Computed values

crystal; symmetry; system; functional; surface energy σ [J/m^2]
NbMo(100) surface; Cmmm, orthorhombic; 6.5 Å film; DFT-PBE; 3.14
YTlBr4(010) surface; Cmmm, orthorhombic; 20.9 Å film; DFT-PBEsol; 0.03
ordered Ga0.2Al0.8P(100) surface; Imm2, orthorhombic; 7.8 Å film; r2SCAN+rVV10; 1.13
ordered Sn0.5Si0.5O2(010) surface; P2_1/c, monoclinic; 6.8 Å film; PET-OMat-S+D3(BJ) (machine-learned potential); 1.27
C40 molybdenum disilicide(0001) surface; -; 8.8 Å film; DFT-PBE; 2.03
cryolite-type Na3ScCl6(010) surface; -; 14.4 Å film; DFT-PBE; 0.25
B20 NiSi; P213; (001) surface, 6.8 Å film; DFT-PBE; 0.86
ordered Hf0.5Zr0.5N(11-20) surface; P-6m2, hexagonal; 9.5 Å film; PET-OMat-S (machine-learned potential); 1.93